Computed values

crystal  system  method  remark  decimal logarithm of the saturated vapour pressure in Pa at 25 °C  decimal logarithm of the saturated vapour pressure in Pa at 75 °C  decimal logarithm of the saturated vapour pressure in Pa at 125 °C  decimal logarithm of the saturated vapour pressure in Pa at 175 °C  sublimation point at 1 Torr [K]
solid Zr(C9H19O4Si2)2(OSiMe3)2 (C9H19O4Si2 has SMILES C[Si](C)(C)OC(=O)C=C([O-])O[Si](C)(C)C)  molecular crystal, space group C2/c, Z = 2 in the primitive cell  rev-vdW-DF2  this method missed its lab check on differences between like compounds; melting and decomposition are ignored; this method overstates metal-organics' vapor pressures, on average over tenfold; the volume may be wrong, to judge by measurements; this functional's sublimation energies depend on the pseudopotentials  -5.1  -1.1  1.9  4.2  402